DFT results

| formula | system | functional | remark | result |
|---|---|---|---|---|
| diamond (C) | substitutional Gd atom, -1 charge state, excluding phonon scattering by free carriers | HSE06 (partly with r2SCAN force constants) + T-matrix and Boltzmann transport | the same calculation in r2SCAN missed its lab check on dopants that give free carriers; from a small supercell, whose images affect the defect strongly | lattice heat conductivity for 1 × 10¹⁷ defects per cubic centimetre at 300 K 2490 W/mK; phononic thermal conductivity at 300 K with 1 × 10¹⁸ defects per cubic centimeter 2260 W/mK; lattice heat conductivity for 1 × 10¹⁹ defects per cubic centimeter at 300 K 1430 W/mK; κ<sub>L</sub> at 300 K with 1 × 10²⁰ defects/cm³ 380 W/mK; κ<sub>L</sub> at 300 K with 1 × 10²¹ defects/cm³ 65.2 W/mK |
| AlN (wurtzite), Lu content 33.3% of cation sites | zero pressure, one Al<sub>32</sub>Lu<sub>16</sub>N<sub>48</sub> SQS | DFT-PBEsol | the same calculation in r2SCAN+rVV10 missed its lab check | ε∞ (E ⊥ c) 5.48; high-frequency dielectric constant parallel to the c axis 5.70 |